With DFT-PBE, we obtain for a Mg dopant on a Si site (next to 2 Ge and 2 Si) in GeSi5 [Imm2, No. 44] (substituted fraction x = 1/25) (remark: doubtful: the moment doesn't fit the electron count, so bands are partly filled on this k-mesh) a net spin moment of the cell of 0.706 μB and a largest spin moment on one atom of 0.062 μB.
With DFT-PBEsol, we obtain for a neutral vacancy on the Hf sublattice in Hf3ZrN4 [Pm-3m, No. 221] (32-atom supercell) a mean outward shift of the defect site's first shell of neighbours of 0.059 Å and a largest shift of a host atom of 0.063 Å.